Simulation summary

At the transition-state theory on r²SCAN+rVV10 level, the reaction O-H* + AlMe3 → O-AlMe2* + CH4 (AlMe3 = trimethylaluminium) at a full inhibitor layer of (dimethylamino)trimethylsilane (bound by SiMe3(NMe2) + H* → SiC3H9* + C2H7N; 2.7 per nm²) on OH-terminated amorphous Al$_{2}$O$_{3}$ (7.2 OH nm⁻²) (surface cell area 1.11 nm², p = 10 Pa) (remark: not checked against measurements; one patch of a glass that a learned potential made; the slab has a lower form; with estimated vibrations) shows a decadic logarithm of the rate constant for release of the gaseous product from the surface in s⁻¹ at 250 °C of 12.6 and a log10 of the reaction probability per impingement at T = 250 °C of -3.6.

At the r²SCAN-D4//ωB97X-D3(BJ) level, gaseous ZrBr (name: zirconium monobromide) (remark: the doublet is spin-contaminated, so the true gap may differ much; a ground state's spin is unsure) shows an electronic energy difference E(doublet) − E(quartet) of 0.25 eV.

At the ωB97X-D3(BJ) level, gaseous AlMe(vinyl)⁻ (singlet, anion of: methyl(vinyl)aluminium) shows an Al partial atomic charge (Hirshfeld) of -0.17 e, a Hirshfeld charge of the methyl ligand of -0.39 e and a vinyl ligand charge (Hirshfeld) of -0.44 e.

At the transition-state theory on rev-vdW-DF2//r²SCAN+rVV10 level, (cyclopentadienyl)tris(dimethylamido)hafnium adsorbed on a full inhibitor layer of acetic acid (bound by AcOH → C2H3O2* + ½ H2; 6.7 per nm²), less one molecule per cell, on bare Cu(111) (1.48 nm² cell, gas at 10 Pa) (remark: not checked against measurements; with estimated vibrations) shows a log10(equilibrium coverage) of the molecularly adsorbed species at 250 °C, as a fraction of sites and with reactions neglected of -11.4.

At the r²SCAN ΔSCF level, a Hf atom (bonded to 5 O at 2.02 to 2.11 Å and 1 Ru at 2.82 Å; 2.7 Å into the amorphous HfO2 from the electrode's outer plane) in a stack of a-HfO$_{2}$ between ruthenium (0001) contacts (remark: atoms' shifts narrowly missed their lab check; one small model of the interface; the stack has a lower, rebuilt form; the shift's zero is unsure by a few tenths of an eV; the frozen core made Hf's shifts 21% too large in test molecules) shows a ΔE$_{B}$(Hf 4f) relative to the a-HfO$_{2}$ average taken 3–5.5 Å from the metal electrode of -0.61 eV.

According to HSE06 ΔSCF on r²SCAN geometries, S on Si's site next to S on Si's site in diamond cubic Si (space group Fd-3m) (charge 0, atom: S with 3 Si at 2.30 to 2.31 Å, part of the defect) (remark: such values missed their lab check, which had only other elements; one k-point can split like atoms by about 0.3 eV; less sure, as charge may have moved towards the hole) has a ΔE$_{B}$(S 2p) relative to S_Si (q = 0) of -0.48 eV.

At the GGA-PBEsol level, a-HfAl (from a melt-quench simulation) (remark: a learned potential made the glass) shows a typical nearest-neighbour Al–Al separation of 2.61 angstrom, a typical d(Al–nearest Hf) of 2.79 angstrom and a typical nearest-neighbour Hf–Hf separation of 2.98 angstrom.

At the r²SCAN+rVV10 level, Be substituting for Al at the 180° domain wall on (11$\bar{2}$0) in wurtzite AlN (armchair IDB with a defect of charge -1 per 107 Å² of wall, coherent flat-wall migration) (remark: not checked against measurements; uncorrected for its images' field, which can attract the wall) shows an energy barrier for the domain wall to step through the defect in the easier direction of 1.936 eV, an E$_{b}$ (wall step through the defect, harder direction) of 1.936 eV, an overall DW propagation barrier across the defect site (easier direction) of 2.169 eV and a highest overall energy barrier for domain-wall motion past the defect in the harder direction of 2.187 eV.

At the ωB97M-V without VV10//ωB97X-D3(BJ) level, gaseous SnCl2(NCMe) (name: (acetonitrile)dichlorotin) (remark: not checked against measurements) shows a static isotropic electronic polarizability α$_{iso}$ of 14.6 Å³.

According to transition-state theory on optB88-vdW//r²SCAN+rVV10, H2 adsorbed on Pt (111), bare (surface cell area 1.07 nm², p = 10 Pa) (remark: not checked against measurements; its electronic state is in doubt) has a log10(equilibrium coverage) of the molecularly adsorbed species at 250 °C, as a fraction of sites and with reactions neglected of -6.0.

At the RPBE on rescaled r²SCAN geometries level, a free-standing (010) slab, 0.18 nm thick, of Ni$_{2}$Si (space group Pnma) (1 monolayer) shows a maximum magnetic moment per atomic site of 0.53 μ_B, a minimum local magnetic moment (negative if antiparallel to the largest) of -0.01 μ_B and a sum of local magnetic moments per 6-atom cell of 1.10 μ_B.

According to r²SCAN, Ca- and W-codoped o-Hf$_{0.5}$Zr$_{0.5}$O$_{2}$ (Pca2₁), Ca at 6.25% and W at 6.25% of the cation sublattice (zero stress, one Hf$_{14}$Zr$_{14}$Ca$_{2}$W$_{2}$O$_{64}$ SQS supercell, coherent switching, oxygen moving across the cation planes, Pbcm pathway) (remark: the same calculation in r2SCAN+rVV10 missed its lab check; real films switch at far lower fields) has a forward intrinsic coercive field (maximum-slope estimate from the switching path) of 17.5 MV/cm and an intrinsic coercive field from the maximum slope of the switching path, backward of 16.7 MV/cm.

According to rev-vdW-DF2, AlBr$_{2}$_ads → AlBr_ads + Br_ads on aluminum-terminated Al$_{3}$Ta(110) has an Al-Br separation at the saddle point for the dissociating bond of 5.20 angstrom, a TS imaginary mode frequency with a frozen slab (absolute value) of 14 1/cm, a Bader charge on the adsorbate in the transition state (net) of -0.72 e and a change in forward activation energy on including zero-point energy of -0.01 eV.

At the r²SCAN ΔSCF on HSE06 geometries level, a Zn atom (bonded to 5 O at 1.97 to 2.30 Å; 6.1 Å into the amorphous InGaZn4O7 from the interface) in a stack of bilayer of a-HfO$_{2}$ on top of a-InGaZn$_{4}$O$_{7}$ (remark: atoms' shifts narrowly missed their lab check; one small model of the interface) shows an E$_{B}$ − ⟨E$_{B}$⟩ for Zn 2p (average taken inside the amorphous InGaZn$_{4}$O$_{7}$) of -0.45 eV.

At the r²SCAN+rVV10 level, tetragonal (P42/nmc) HfO2 with Mo on 6.25% of the cation sites and compensating vacancies on 3.12% of the cation sites (stress-free, one quasi-random Hf29Mo2O64 cell) (remark: this method missed its lab check; the tetragonal cell is distorted, and is tetragonal only on average) shows an energy relative to the polar o-phase (Pca2_1) of 28.7 meV per formula unit.

According to HSE06 on r²SCAN geometries, an O atom (bonded to 2 In and 1 Ga at 1.84 to 2.10 Å) in low-density amorphous InGaZnO$_{4}$ (4.75 g/cm³) (pristine structure from quench run 8) (remark: such values missed their lab check; a learned potential made the glass) has an oxygen-17 quadrupolar coupling C_Q of 4.20 MHz.